Simulation summary

formula, symmetry, method, formation energy [eV per atom]
CdIr2Sn2, P-3m1, r2SCAN+D3(BJ)-ATM, -0.17
Na2KAsO4, I-42m, DFT-HSE06, -1.80